* NiFe (space group P4mm), (110) slab, 5.3 Å film: PBE work function 4.62 eV
* Ag₄Al (space group R3̄m), (101̄1) slab, 7.5 Å film: PBEsol work function 4.30 eV